[PBEsol] CuSrSb (11-20) surface (P63/mmc), 6.7 Å film: ionization potential = 3.85 eV
[r²SCAN] Al2GaInSb4 (010) surface (Cm), 6.6 Å film: ionization potential = 4.99 eV
[PBEsol] AlInScN3 (11-20) surface (P3m1), 7.8 Å film: ionization potential = 4.11 eV
[optB88-vdW] ordered Ga0.5Al0.5P (11-20) surface (P3m1), 3.8 Å film: ionization potential = 5.86 eV
[HSE06] P2Te3 (010) surface (Pnma), 5.8 Å film: ionization potential = 5.14 eV
[HSE06+D3(BJ)] zincblende aluminium antimonide (110) surface, 8.7 Å film: ionization potential = 5.30 eV [expt.: ionisation energy 5.15 eV (single crystal, (110) face, photoelectric threshold)]
[HSE03] Pt2SnS6, As at the S position (next to 1 Pt and 2 Sn) in a sheet, 1 in 18 (remark: doubtful): ionization potential = 6.25 eV
[PBE] SnCdLa2O6 (001) surface (P21/c), 12.0 Å film: ionization potential = 5.20 eV